{"compound": "NbMoPd", "space_group": "P4/nmm, tetragonal", "system": "+1% biaxial strain in the (001) plane", "method": "r2SCAN", "remark": "without LO-TO splitting", "highest zone-center phonon [cm-1]": 261}
{"compound": "PdCu₂Al", "space_group": "F-43m, cubic", "method": "PBEsol", "remark": "without LO-TO splitting", "highest zone-center phonon [cm-1]": 284}
{"compound": "CaYCu₂Ga₄", "space_group": "Amm2, orthorhombic", "method": "PBEsol", "remark": "without LO-TO splitting", "highest zone-center phonon [cm-1]": 233}
{"compound": "Ca₃Zn₂Ga", "space_group": "P4/mmm, tetragonal", "system": "+1% biaxial strain in the (100) plane, other dimensions held", "method": "r2SCAN", "remark": "without LO-TO splitting", "highest zone-center phonon [cm-1]": 175}
{"compound": "PdInAu2Sn2", "space_group": "R3m", "method": "PBEsol", "remark": "without LO-TO splitting", "highest zone-center phonon [cm-1]": 173}
{"compound": "InCl2Br", "space_group": "C2/m", "system": "+1.5% shear strain between [010] and [001]", "method": "rVV10", "remark": "without LO-TO splitting", "highest zone-center phonon [cm-1]": 263}
{"compound": "ordered AuCd₀.₅Zn₀.₅", "space_group": "P4/mmm, tetragonal", "method": "PBEsol", "remark": "without LO-TO splitting", "highest zone-center phonon [cm-1]": 159}
{"compound": "Co₂NiAl", "space_group": "P4/mmm, tetragonal", "system": "at 6 GPa", "method": "r2SCAN", "remark": "without LO-TO splitting", "highest zone-center phonon [cm-1]": 374}